Simulation summary

At the hybrid DFT (HSE06) level, Y2(C2O4)3 (C2/m) shows a net spin moment of 0.00 Bohr magnetons per atom.